Simulation summary

Si0.5Ge0.5(100)-(2×1), with one Cl on each dimer atom, etch step (*Ge)2SiCl2 + HCl(g) → (*Ge)SiCl3 + *GeH (HCl breaking the Si-Ge back bond; once the site has reacted with 1 HCl), at the Si that starts bonded to Cl at 2.05, Cl at 2.07, Ge at 2.40 and Ge at 2.41 Å, whose 2.41 Å bond breaks, 1.22 nm² cell; HSE06-D3(BJ)//r2SCAN+rVV10 (remark: r2SCAN+rVV10 missed its lab check on barriers; includes the strain of a crowded layer; one random arrangement of the alloy; other bonds change too); reverse activation energy: 0.91 eV
an O vacancy near the interface of amorphous Al2O3 on amorphous InGaZnO4, 0.6 Å into the amorphous Al2O3 from interface 1, total charge 0, reaction: the O vacancy + H2 → 2 H on its cations; RPBE (remark: one path at one site in one model; may include a change elsewhere in the stack; its electrons have left the vacancy; not checked against measurements); reverse activation energy: 1.23 eV